formula	symmetry	functional	remark	softest optical mode frequency at q = 0 (negative if unstable) [1/cm]
YCu2GeP	I4mm	MACE-MPA-0 (machine-learned potential)	-	52.66
cubic CrSn₁₂	Im3̄	DFT-PBEsol	-	45.52
monoclinic Pt₁₆ZrBi	C2/m	PET-OMat-S (machine-learned potential)	-	60.08
KNaNb2O6	Pmm2	MACE-MPA-0 (machine-learned potential)	-	47.93
VPdGa	P63/mmc	DFT-HSE06	not the ground state; doubtful	-144.1
Al4N3P	R3m	PET-OMat-S (machine-learned potential)	-	111.7
tetragonal NbPd	P4/mmm	DFT-PBEsol	-	146.9
tetragonal Ti₂NbGe₂	P4/mbm	DFT-PBEsol	-	117.3
cubic perovskite KUO₃	-	DFT-PBEsol	-	111.0
monoclinic BaSrTl₄Se₄	P2/m	rVV10	-	33.94
rhombohedral Fe₂Co₂In	R3̄m	DFT-r2SCAN	-	169.8
tetragonal BeHg₃S₄	I4̄2m	DFT-PBEsol	-	29.80